{"formula": "Si dangling bond (backed by two Ge and one O) with Al in place of the Si near the interface of HfO2/SiO2 on Si0.75Ge0.25(001) strained to Si", "case": "0.4 Å into the Si0.75Ge0.25 from interface 4, the lower (001) face of Si0.75Ge0.25 against SiO2", "xc": "DFT (r2SCAN)", "remark": "one site in one model; not checked against measurements", "passivation reaction energy (negative if exothermic) exchanging atoms with fcc Al and Si (Fermi level at mid-gap of Si0.75Ge0.25) [eV]": -0.71}
{"formula": "substitutional Al at a Si dangling-bond site back-bonded to three N atoms near the SiO2/Si3N4 interface", "case": "2.0 Å into the amorphous Si3N4 from interface 1", "xc": "hybrid DFT (HSE06)", "remark": "one site in one model; a hybrid's energy for a metal is a doubtful reference; not checked against measurements", "passivation reaction energy (negative if exothermic) exchanging atoms with fcc Al and Si (Fermi level at mid-gap of amorphous Si3N4) [eV]": -0.83}